Simulation summary

In₂O₃(111) (bixbyite, clean surface), surface In atom (bonded to 5 O, and to O of the adsorbate; 0.9 Å below the adsorbate-free surface's top heavy atom) beside intact adsorbed EtOH, surface concentration Γ = 0.56 nm⁻²
functional: r²SCAN ΔSCF on r²SCAN+rVV10 geometries
core-level In 3d5/2 binding-energy shift (relative to the substrate's own line): -0.08 eV
initial-state part of the In 3d5/2 shift (relative to the substrate's own line): -0.21 eV
final-state (screening) part of the In 3d5/2 shift (relative to the substrate's own line): 0.13 eV

second transition state in the aqueous cleavage of the Si-O bond of Si(OSi(OH)3)F2-OSi(OH)3 (a cluster model of SiO2) by acid hydrolysis with H3O⁺, 3 further explicit waters, etchant at 1 mol/L, associative path; at this point: H transfer
functional: ωB97M-V/SMD//B3LYP-D4
Si-O Wiberg bond order (bond to the leaving group): 0.52
intrinsic atomic orbital charge on the central Si: 2.01 e
intrinsic atomic orbital charge on the leaving O: -0.93 e

exchange reaction GeH₄(g) + SiH₂I₂(g) → GeH₃I(g) + SiH₃I(g)
functional: transition-state theory with Eckart tunneling on ωB97M-V//ωB97X-D3(BJ)
remark: not checked against measurements
log10 of the reaction probability per collision (100 °C, high-pressure limit): -28.4
log10 of the reaction probability per collision (200 °C, high-pressure limit): -23.1
log10 of the reaction probability per collision (300 °C, high-pressure limit): -19.6
log10 of the reaction probability per collision (400 °C, high-pressure limit): -17.2

amorphous indium gallium zinc oxide with an atomic ratio of In:Ga:Zn = 1:4:1, O atom (bonded to 1 In, 1 Ga and 1 Zn; 3.01 Å from the defect) at interstitial H (charge -1; as H on metal; nearest metals Zn at 1.7 Å, In at 1.8 Å, Ga at 2.8 Å, Ga at 2.9 Å and Ga at 3.4 Å)
functional: DFT (r2SCAN)
remark: such values missed their lab check; a learned potential made the glass; usually not the lowest form at this charge
quadrupole coupling C_Q of ¹⁷O: 4.75 MHz
field-gradient asymmetry η: 0.63

amorphous indium gallium zinc oxide with an atomic ratio of In:Ga:Zn = 2:1:2, In atom (bonded to 6 O; 2.65 Å from the defect) at interstitial H (charge +1; as a hydroxyl; nearest metals Zn at 2.5 Å, Zn at 2.5 Å, Ga at 2.5 Å, In at 2.7 Å and In at 3.2 Å)
functional: HSE06 on r²SCAN geometries
remark: such values missed their lab check, which had only other elements; a learned potential made the glass
quadrupole coupling C_Q of ¹¹⁵In: -134 MHz

amorphous InGaZnO₄ quenched at 270 K/ps, O atom (of a hydroxyl; neighbours Zn at 1.97 Å (which has 4 O), Zn at 2.06 Å (4 O), Ga at 2.10 Å (5 O); H at 0.984 Å; 0.98 Å from the defect) at interstitial H (charge +1; as a hydroxyl; nearest metals Zn at 2.3 Å, Zn at 2.5 Å, Ga at 2.7 Å, Ga at 3.0 Å and In at 3.0 Å)
functional: r²SCAN ΔSCF
remark: a learned potential made the glass; without the cell's charged background, about 0.2 eV higher per unit of positive charge
core-level O 1s binding-energy shift (relative to its element's mean in the defect-free film): 1.49 eV

anatase TiO2 with 2 Y for Ti and 1 O vacancy in 24 formula units, lowest arrangement found, stress-free, space group Pm, the ideal anatase cell's axes a ≤ b
functional: DFT (PBEsol)
remark: not checked against measurements; includes local shifts around the defects
mean polar displacement of Ti along a: 0.000 Å
mean polar displacement of Ti along b: 0.012 Å
mean polar displacement of Ti along c: 0.002 Å

hydroxylated α-cristobalite SiO₂(101) with 4.9 single silanols per nm², reaction O-TaCl4* + AlHMe2 → O-TaHCl3* + AlMe2Cl (ligand swap with a co-reactant; following O-H* + TaCl5 → O-TaCl4* + HCl; the grafted Ta is bonded to one O and one OH of the surface), 1.63 nm² slab cell
functional: rev-vdW-DF2//r²SCAN+rVV10
remark: not checked against measurements; that state lies past the path's highest saddle
adsorption energy before reaction (negative if bound): -1.32 eV